According to r²SCAN+rVV10, a single SnSe sheet adopting the SnS crystal structure (ε_zigzag = -2%, armchair axis fixed, relaxed from a polar configuration) (remark: not checked against measurements) has a closest Sn–Se contact around 5-coordinate Sn of 2.70 Å and a d_max(Sn–Se) for 5-coordinated Sn of 3.31 Å.